Simulation summary

Calculations on BaCuCrTe3(010) [P21/m] (film thickness 4.2 Å) with r²SCAN yield an ionization potential (IP) of 4.71 eV.
With PBEsol, we obtain for Ba2Au2Sn(100) [Immm] (film thickness 4.8 Å) an ionization potential (IP) of 2.71 eV.
With r²SCAN, we obtain for a freestanding sheet of Ge2SeTe (remark: doubtful) an ionization potential (IP) of 4.14 eV.
With PBEsol+D3(BJ), we obtain for Cu2InAlTe4(100) [I-4] (film thickness 9.1 Å) an ionization potential (IP) of 4.67 eV.
With LDA, we obtain for α-sodium metathioantimonite(001) (film thickness 11.3 Å) an ionization potential (IP) of 5.00 eV.
Calculations on the (001) surface of RaAg2SiSe4 [I222] (8.4 Å film) with r²SCAN yield an ionization potential (IP) of 5.18 eV.
Calculations on K4InBr5(001) [I4/m] (film thickness 6.5 Å) with PBEsol yield an ionization potential (IP) of 5.02 eV.
Calculations on Sn2GeSe3(11-20) [P3m1] (film thickness 4.1 Å) with HISS yield an ionization potential (IP) of 5.37 eV.